isolated slab with 2 metal-atom layers built from bulk P42/nmc HfO2 in the (001) orientation, reference cell for hkl: 3.6 × 3.6 × 5.2 Å, adsorbate loading per face: 2 H2O per 25 Å² by r2SCAN+rVV10 (remark: not checked against measurements; it may have no barrier to the lower form; sensitive to the arrangement of H; only metastable) -> avg. bond length of H2O bound to 2 cations (lower-E_vac face) 2.36 Å, mean QTAIM charge of H2O bonded to 2 cations at the surface with the lower vacuum energy level 0.00 e